Simulation summary

According to r²SCAN, an O atom (bonded to 1 In, 1 Ga and 1 Zn; 3.13 Å from the defect) at an O vacancy (charge +2; the missing O was bonded to 2 In and 2 Ga; nearest metals Ga at 2.2 Å, In at 2.3 Å, Ga at 2.3 Å, In at 2.7 Å and Zn at 3.0 Å) in glassy InGaZnO4 (remark: not checked against measurements; a learned potential made the glass; includes a lasting rearrangement of the glass; without the cell's charged background, about 0.2 eV higher per unit of positive charge; with the core hole its sign may differ) has an initial-state O 1s binding-energy shift (relative to its element's mean in the defect-free film) of -0.16 eV and an initial-state O 1s binding-energy shift (relative to the same atom without the defect) of 0.00 eV.